Calculated properties

compound; system; method; remark; result
amorphous In-Zn oxide (In:Zn = 5:1); "O atom (bonded to 3 In; to 4 In without the defect; 2.77 Å from the defect) at an O vacancy (charge +2; the missing O was bonded to 4 In; nearest metals In at 2.4 Å, In at 2.4 Å, In at 2.6 Å, In at 2.7 Å and In at 3.6 Å)"; r²SCAN; "such values missed their lab check; a learned potential made the glass"; "quadrupole coupling C_Q of ¹⁷O -3.16 MHz; field-gradient asymmetry η 0.47"
amorphous ternary oxide containing indium and gallium in a mole ratio of 1 to 1; "O atom (bonded to 4 In; 2.86 Å from the defect) at an O vacancy (charge 0; the missing O was bonded to 3 In and 1 Ga; nearest metals In at 1.7 Å, Ga at 1.8 Å, In at 2.2 Å, In at 2.6 Å and Ga at 3.0 Å)"; LAK on r2SCAN geometries; "such values missed their lab check; a learned potential made the glass"; quadrupole coupling C_Q of ¹⁷O -2.96 MHz
amorphous ternary oxide containing indium and zinc in a mole ratio of 1 to 1; "O atom (bonded to 3 In and 1 Zn; 3.03 Å from the defect) at an O vacancy (charge +2; the missing O was bonded to 3 In and 1 Zn; nearest metals Zn at 1.8 Å, In at 2.5 Å, In at 2.7 Å, In at 2.7 Å and Zn at 3.0 Å)"; HSE06 on r2SCAN geometries; "such values missed their lab check; a learned potential made the glass; includes a lasting rearrangement of the glass; the sign means little, as η is near 1"; quadrupole coupling C_Q of ¹⁷O -1.43 MHz
amorphous ternary oxide containing indium and gallium in a mole ratio of 3 to 1; "O atom (bonded to 2 In and 1 Ga; 3.34 Å from the defect) at interstitial H (charge -1; as a hydroxyl; nearest metals Ga at 2.7 Å, Ga at 2.7 Å, In at 2.8 Å, In at 2.8 Å and Ga at 3.2 Å)"; LAK on r2SCAN geometries; "such values missed their lab check; a learned potential made the glass; metals trap two of the electrons, and in HSE06 such forms are almost never as stable as charge +1; includes a lasting rearrangement of the glass"; quadrupole coupling C_Q of ¹⁷O 4.78 MHz
amorphous Ga-Zn oxide (Ga:Zn = 2:1); "O atom (bonded to 2 Ga and 1 Zn; 3.62 Å from the defect) at an O vacancy holding two H (charge +2; as one H on metal and a hydroxyl; the missing O was bonded to 2 Ga and 1 Zn; nearest metals Zn at 1.7 Å, Ga at 1.8 Å, Ga at 3.1 Å, Ga at 3.3 Å and Ga at 3.3 Å)"; HSE06 on r2SCAN geometries; "such values missed their lab check; a learned potential made the glass; includes a lasting rearrangement of the glass"; quadrupole coupling C_Q of ¹⁷O 3.33 MHz
amorphous ternary oxide containing indium and gallium in a mole ratio of 1 to 5; "O atom (bonded to 3 Ga; 2.97 Å from the defect) at an O vacancy (charge +2; the missing O was bonded to 1 In and 2 Ga; nearest metals Ga at 2.1 Å, In at 2.3 Å, Ga at 3.1 Å, Ga at 3.5 Å and In at 3.6 Å)"; HSE06 on r2SCAN geometries; "such values missed their lab check; a learned potential made the glass"; quadrupole coupling C_Q of ¹⁷O 6.53 MHz
amorphous In-Ga oxide (In:Ga = 2:1); "O atom (bonded to 2 In and 1 Ga; 3.94 Å from the defect) at an O vacancy (charge 0; the missing O was bonded to 4 In; nearest metals In at 1.7 Å, In at 1.9 Å, In at 2.3 Å, In at 2.4 Å and Ga at 3.5 Å)"; r²SCAN; "such values missed their lab check; a learned potential made the glass; it may ionize in a larger cell"; "quadrupole coupling C_Q of ¹⁷O 4.87 MHz; field-gradient asymmetry η 0.72"
In2O3 in the amorphous phase; O atom (bonded to 4 In at 2.11 to 2.23 Å), defect-free, quenched sample 6; HSE06 on r2SCAN geometries; "such values missed their lab check; a learned potential made the glass"; quadrupole coupling C_Q of ¹⁷O 2.27 MHz
amorphous Ga2O3; "O atom (bonded to 3 Ga; 3.04 Å from the defect) at an O vacancy (charge 0; the missing O was bonded to 3 Ga; nearest metals Ga at 1.4 Å, Ga at 1.7 Å, Ga at 2.3 Å, Ga at 3.0 Å and Ga at 3.6 Å)"; LAK on r2SCAN geometries; "such values missed their lab check; a learned potential made the glass"; quadrupole coupling C_Q of ¹⁷O 5.77 MHz
amorphous ternary oxide containing gallium and zinc in a mole ratio of 1 to 2; "O atom (bonded to 1 Ga and 2 Zn; 3.31 Å from the defect) at an O vacancy holding one H (charge -1; as H on metal; the missing O was bonded to 1 Ga and 3 Zn; nearest metals Zn at 1.8 Å, Zn at 1.9 Å, Zn at 1.9 Å, Ga at 2.3 Å and Zn at 3.2 Å)"; r²SCAN; "such values missed their lab check; a learned potential made the glass; metals trap two of the electrons, and in HSE06 such forms are almost never as stable as charge +1"; "quadrupole coupling C_Q of ¹⁷O -3.53 MHz; field-gradient asymmetry η 0.72"
amorphous ternary oxide containing gallium and zinc in a mole ratio of 5 to 1; "O atom (bonded to 3 Ga; 3.04 Å from the defect) at an O vacancy with two H 2.7 and 4.2 Å away (charge +2; as one H on metal and a hydroxyl; the missing O was bonded to 3 Ga; the metals nearest to the vacant site are Ga at 2.0 Å, Ga at 2.1 Å, Ga at 2.4 Å, Ga at 2.8 Å and Ga at 3.4 Å)"; r²SCAN; "such values missed their lab check; a learned potential made the glass"; "quadrupole coupling C_Q of ¹⁷O 6.27 MHz; field-gradient asymmetry η 0.11"
amorphous indium gallium zinc oxide with an atomic ratio of In:Ga:Zn = 3:2:1; "O atom (bonded to 3 In and 1 Ga; 3.61 Å from the defect) at interstitial H (charge +1; as a hydroxyl; nearest metals Ga at 2.4 Å, In at 2.6 Å, Ga at 2.7 Å, Ga at 3.1 Å and Ga at 3.2 Å)"; LAK on r2SCAN geometries; "such values missed their lab check; a learned potential made the glass; includes a lasting rearrangement of the glass"; quadrupole coupling C_Q of ¹⁷O -2.05 MHz